1. BN [F-43m], vacancy of B next to a vacancy of N, charge +2, spin 1, about C3v symmetry, nucleus: B with 4 N at 1.53 to 1.58 Å, 1.53 Å from the atom with the most spin, mean of 3 alike: PBEsol on HSE06 geometries isotropic ¹¹B hyperfine coupling a -5.91 MHz, axial ¹¹B hyperfine coupling b (A∥ = a + 2b) 0.99 MHz, net spin on the atom (in its Voronoi cell) -0.002 electrons
2. Si, B_{Si}-Co_{i} associate, charge 0, spin 1, about C3v symmetry, nucleus: B with 4 Si at 2.09 to 2.15 Å and 1 Co at 2.17 Å, part of the defect, 2.17 Å from the atom with the most spin: r2SCAN on HSE06 geometries (remark: in a test radical the isotropic part was over 25% off the all-electron value) isotropic ¹¹B hyperfine coupling a 7.13 MHz, axial ¹¹B hyperfine coupling b (A∥ = a + 2b) 0.06 MHz
3. MgO [Fm-3m], B on Mg's site, charge 0, spin 1/2, about C3v symmetry, nucleus: B with 3 O at 1.53 Å and 3 Mg at 2.53 Å, part of the defect and with the most spin: PBEsol on HSE06 geometries isotropic ¹¹B hyperfine coupling a 574 MHz, axial ¹¹B hyperfine coupling b (A∥ = a + 2b) 30.4 MHz, quadrupole coupling eQVzz/h of ¹¹B -0.78 MHz, net spin on the atom (in its Voronoi cell) 0.551 electrons
4. α-quartz SiO2, B_{Si}-B_{Si} associate, charge -1, spin 1/2, about C1 symmetry, nucleus: B with 4 O at 1.42 to 1.61 Å, part of the defect, 1.61 Å from the atom with the most spin: HSE (remark: in a test radical the isotropic part was over 25% off the all-electron value) isotropic ¹¹B hyperfine coupling a -13.8 MHz, axial ¹¹B hyperfine coupling b (A∥ = a + 2b) 3.07 MHz